Within RPBE, Ga₂Co₃Rh₂Fe₃ in #99 (remark: doubtful: it includes the strain energy of another functional's geometry) is found to have a formation energy from the elements of -0.24 eV/atom. Within PBE+D3(BJ), MoSeTe in #187 is found to have a formation energy from the elements of -0.45 eV/atom. lithium niobate-type zinc metagermanate was studied in DFT-PBEsol, where its formation energy from the elements equals -1.52 eV/atom. SnMgTe2 in P-6m2 was studied in MACE-MPA-0 (machine-learned potential) (remark: doubtful: it includes the strain energy of another functional's geometry), where its formation energy from the elements equals -0.39 eV/atom. HgPb₅Te₆ in #187 was studied in DFT-PBEsol (remark: doubtful: it includes the strain energy of another functional's geometry), where its formation energy from the elements equals -0.17 eV/atom. Within DFT-PBEsol, HgInAlTe4 in I-4 is found to have a formation energy from the elements of -0.31 eV/atom. InAgOS in #160 was studied in DFT-r2SCAN (remark: doubtful: it includes the strain energy of another functional's geometry), where its formation energy from the elements equals -0.74 eV/atom. TiZr₂SiO₈ in #119 was studied in MACE-MPA-0 (machine-learned potential), where its formation energy from the elements equals -3.27 eV/atom. AuMnSb in I-4m2 was studied in DFT-PBEsol, where its formation energy from the elements equals 0.09 eV/atom. Within DFT-PBE, SnZnMgSe₄ in #12 is found to have a formation energy from the elements of -0.56 eV/atom. Within SevenNet-l3i5 (machine-learned potential), Ni₅Pt₃Ge₃Si₅ in #6 is found to have a formation energy from the elements of -0.51 eV/atom. Measurements on TiO2 (rutile, P42/mnm) find a formation enthalpy of -944 kJ/mol (298 K). TiO2 in P3121 was studied in DFT-PBEsol, where its formation energy from the elements equals -3.03 eV/atom.